r2SCAN run on NiMn (space group R3̄m), (101̄0) surface plane, film 7.7 angstroms in thickness (remark: doubtful) finished: density of electronic states g(E) within roughly 0.2 eV on either side of the Fermi level = 1.687 states/eV per atom
PBEsol run on white tin (tin), (001) surface plane, film 8.7 angstroms in thickness (remark: doubtful) finished: density of electronic states g(E) within roughly 0.2 eV on either side of the Fermi level = 0.542 states/eV per atom
optB88-vdW run on W₂ReS₆ (space group Cm), two-dimensional (2D) nanosheet, 1-layer-thick film (remark: doubtful: the k-mesh, or the interpolation on it, may be too coarse) finished: density of electronic states g(E) within roughly 0.2 eV on either side of the Fermi level = 0.550 states/eV per atom
RPBE run on CoAl, (001) film, about 12 Å thick (on the ordered crystal's own axes), with Ag for the outermost Al finished: density of electronic states g(E) within roughly 0.2 eV on either side of the Fermi level = 0.906 states/eV per atom, spin polarisation near the Fermi level = -48.47 %, largest atomic spin magnetic moment = 1.403 Bohr magnetons